DFT results

Q: What does r2SCAN+SOC give for intermetallic ZnAuAg3 (space group Cm) (remark: doubtful: it includes the strain energy of another functional's geometry)?
A: The energy of mixing from Au2Ag3 and Zn2Ag3 in the C2/m structure is -21.20 meV/atom.